Calculated properties

ScHf3N2 (P-3m1, no. 164); r²SCAN; reflectance at 450 nm 37 %; reflectance at 550 nm 42 %; reflectance at 633 nm 42 %; reflectance at 650 nm 40 %
Rh2IrS6 (C2/m, no. 12); r²SCAN; abs. cross section per particle volume (small sphere in water, 400–700 nm) 7.7 μm²/μm³; abs. cross section per particle volume (small sphere in water, 700–1350 nm) 2.9 μm²/μm³
YRu2Zn2C (P4/mmm, no. 123), Ru-99 Mossbauer data; r²SCAN; Ru isomer shift relative to Ru metal -0.31 mm/s; eQV_zz(Ru) 0.73 mm/s; electric field gradient Vzz at Ru 9.46 ×10²¹ V/m²; electric field gradient asymmetry η at the ruthenium nucleus 0.43
NaLuTe2 (P-3m1); r2SCAN+rVV10; computed energy gap 1.53 eV
Np(PO4)Cl (C2/m, no. 12); r²SCAN; E_form -2.83 eV/atom
KRa2ReO6 (P21/c, no. 14); r²SCAN; hull distance 0.0 meV per atom; E_coh 5.26 eV/atom; D_calc 7.66 g/cm³; formation energy with SOC -2.415 eV/atom
C5H7NO5S (P21/c, no. 14); r2SCAN+rVV10; hull distance 156 meV per atom; E_coh 4.68 eV/atom; D_calc 1.83 g/cm³
Sc2ZnC (P63/mmc, no. 194); r²SCAN; average atomic basin volume of scandium from Bader analysis 11.1 Å3; average atomic basin volume of zinc from Bader analysis 27.8 Å3; average atomic basin volume of carbon from Bader analysis 17.9 Å3